Simulation summary

Hf-Pd-Cu compound HfPd₂Cu, (100) thin film, thickness ≈ 8 Å, indexed as {110} in the underlying tetragonal cell, Li substituted for the outermost Cu; vdW-DF3-opt2; WF: 4.16 eV
yttrium platinum telluride (Y₂PtTe) (R3m), (112̄0) surface, 8.3 Å thick film; r2SCAN+SOC; WF: 3.40 eV
Eu-Hg-Pb compound EuHgPb (P6₃mc), (101̄0) surface, 17.2 Å thick film; GGA-PBEsol; WF: 4.17 eV
V-Au compound V₆Au, (101̄0) thin film, film thickness ~10 Å, {541}-oriented with respect to the parent cubic axes, Nb in place of the outermost V; HSE06; WF: 4.10 eV
La₅PAs₄ (Immm), (010) surface, 12.2 Å thick film; GGA-PBEsol; WF: 3.71 eV
Cs2PdAuO4 (Amm2), (010) surface, 5.2 Å film; r²SCAN; WF: 3.03 eV
Mo-Rh-Ni compound Mo₂RhNi (I4/mmm), (100) surface, 5.6 Å thick film; GGA-PBEsol; WF: 4.50 eV
zirconium titanium selenide (ZrTi₃Se₈) (R3̄m), atomically thin sheet, number of layers: 1; rVV10; WF: 5.45 eV
Ru-Co-Cu-Al compound Ru₂Co₂CuAl₅ (P4/mmm), (110) surface, 6.3 Å thick film; HSE06; WF: 4.76 eV
BaPtZnIn (R3m), (11-20) surface, 4.5 Å film; HSE06; WF: 2.77 eV
CaZn2GaSi (I-4m2), (100) surface, 4.0 Å film; GGA-PBEsol; WF: 4.26 eV
C40 niobium digermanide, (0001) surface, 13.5 Å thick film; r²SCAN; WF: 4.29 eV